First-principles data

Crystal	Symmetry	System	Theory	Remark	E_vac − E_F [eV]
AgCo2NiF8(0 1 0) slab	No. 65	10.2 Å film	DFT (PBEsol)	not the ground state	6.25
TaW2Mo(0 1 0) slab	No. 44	9.0 Å film	r2SCAN meta-GGA	-	4.74
NbMoSe4	-	2D sheet	r2SCAN meta-GGA	-	5.64
AgAuCl4	-	Hg incorporated on the Ag sublattice in a sheet, 1 in 6	HSE06 hybrid DFT	-	5.83
AsP	-	neutral P vacancy in a sheet, 32-atom cell	DFT-LDA	doubtful: a missing or small moment may come from starting with too little spin, or none	5.49
Nb3Br8	-	neutral Br vacancy (site 2 of 4) in a sheet, 33-atom cell	DFT (PBEsol)	-	4.34
Nb4Ru(1 1 0) slab	No. 12	12.7 Å film	WC	-	3.67
Ca8Rh(1 1 1) slab	No. 225	19.1 Å film	MGGAC	-	2.92